compound & symmetry & functional & remark & net spin moment [μB per atom] \\
\hline
Pt3 S4 Sm1 & Pm$\bar{3}$n & DFT-r2SCAN & 4f moments left out & 0.00 \\
Au2 Hf1 & I4/mmm & DFT-r2SCAN & the magnetic order is undecided & 0.06 \\
Cd8 Hg1 Mg7 Se12 Te4 & P1 & HSEsol & - & 0.00 \\
As1 Co1 Sc4 & P4/mcc & DFT-r2SCAN & - & 0.00 \\
Ag2 Ge1 S2 Te2 Zn1 & C2 & DFT-HSE06 & - & 0.00 \\
C1 Cr2 Ge2 Th1 & P4/mmm & r²SCAN+rVV10 & - & 0.00 \\
Al8 Ge1 & I4/mmm & revTPSS & - & 0.00 \\
antiperovskite Sr$_{3}$SnO & Pm$\bar{3}$m & r²SCAN+rVV10 & - & 0.00 \\
Ag2 Al1 B1 S4 & I$\bar{4}$ & DFT-r2SCAN & - & 0.00 \\
Ga16 Hg1 Mg7 Se16 Te16 & C2 & HSEsol & - & 0.00 \\
CaLaGa3O7 & Cmm2 & DFT-r2SCAN & - & 0.00 \\
K2NiF4-type distrontium titanate & - & r²SCAN+rVV10 & - & 0.00 \\
gamma-magnesium silver antimonide & - & r²SCANh & - & 0.00 \\
O47 Pt8 S1 Sr8 Te8 & P1 & r²SCANh & - & 0.00 \\
Fe3 Ni4 & I4/mmm & DFT-r2SCAN & - & 1.59 \\
Cu4 Pd1 & P4$_{2}$/m & DFT-r2SCAN & - & 0.00 \\